| Formula | Case | Method | Remark | Zn 2p chemical shift relative to the same atom in the absence of the defect [eV] | Initial-state contribution to the Zn 2p core-level shift relative to the same atom without the defect [eV] | ΔEB^final(Zn 2p), screening term only, vs. the same atom without the defect [eV] |
|---|---|---|---|---|---|---|
| amorphous HfO2 film on amorphous In3GaZn2O8 | Zn atom (bonded to 3 O at 1.90 to 2.04 Å and 1 N at 2.01 Å; bonded to the added N; 1.3 Å into the amorphous In3GaZn2O8 from the interface) at an O vacancy with added NH (charge +2; 0.4 Å into the amorphous In3GaZn2O8 from the interface) in a stack | PBEsol ΔSCF on HSE06 geometries | atoms' shifts narrowly missed their lab check; one small model of the interface; includes a wider rearrangement of the stack; the passivant doesn't stay bonded at the defect; a lower structure may be missing | 0.22 | 0.41 | -0.19 |